DFT results

We ran DFT-PBE on tetragonal MgZnSe2 (P-4m2, #115) and found that its alloy formation enthalpy from the F-43m parent compounds ZnSe and MgSe is 13.81 meV atom⁻¹.